- HfZrTi$_{2}$Nb$_{2}$N$_{6}$ (space group P3m1), +1.2% isotropic strain within the (0001) plane: PBEsol (remark: doubtful) strain energy E$_{s}$ 4.305 meV atom⁻¹
- Ruddlesden–Popper Sr$_{3}$Co$_{2}$O$_{5}$Cl$_{2}$, +1.5% [110] uniaxial strain, lateral dimensions fixed: PBE+D3(BJ) (remark: doubtful) maximum local spin moment 1.481 μB
- Mg$_{3}$ZnS$_{4}$ (space group Cm): PBE0@PBE calculated band gap E$_{g}$ 4.70 eV
- Fe3NiB2 (space group Fmm2): PBE magnetization M 0.98 μ_B/atom
- Cs$_{3}$AgO (space group P6$_{3}$/mmc): PBEsol V/N 38.6 Å^3/atom
- KLi$_{2}$AuO$_{2}$ (space group I4mm), uniaxial [110] strain of +0.5%: PBE calculated smallest direct gap 3.205 eV
- FePb$_{2}$TaO$_{6}$ (space group Fm$\bar{3}$m), cell parameters taken from ScPb$_{2}$TaO$_{6}$: PBE calculated band gap E$_{g}$ 0.42 eV
- Ca$_{2}$ZrFeO$_{6}$ (space group Fm$\bar{3}$m): PBE (remark: doubtful) average nearest-neighbor distance 2.062 Å, a-axis lattice constant 7.826 Å, mean Ca-site bond distance (CN = 12) 2.769 Å